{"formula": "O vacancy with 2 Al in place of Zr and Hf beside it near the interface of orthorhombic Hf0.5Zr0.5O2(100) on amorphous SiO2", "case": "d = 0.7 Å from interface 1, in the o-Hf0.5Zr0.5O2 region", "xc": "HISS", "remark": "one site in one model; includes a wider rearrangement of the stack; the same calculation in HSE06 missed its lab check", "position of the 0/-2 level above the valence-band top of orthorhombic Hf0.5Zr0.5O2 [eV]": 6.15}
{"formula": "an O vacancy near the interface of orthorhombic Hf0.5Zr0.5O2(100) on amorphous Al2O3", "case": "0.0 Å into the amorphous Al2O3 from interface 1, at a site bonded to 2 Al + 1 Hf + 1 Zr", "xc": "HISS", "remark": "one site in one model; the same calculation in HSE06 missed its lab check", "position of the +1/0 level above the valence-band top of orthorhombic Hf0.5Zr0.5O2 [eV]": 5.24}